Formula  Symmetry  System  Method  Y Bader charge q (ground state) [e]  Δq_Bader(Y) relative to the pristine bulk [e]
cubic Y2O3  Ia-3  interstitial H, charge -1, atom: Y with 6 O at 2.24 to 2.39 Å and 1 H at 2.31 Å, 2.3 Å from the defect  DFT (r2SCAN)  2.19  -0.01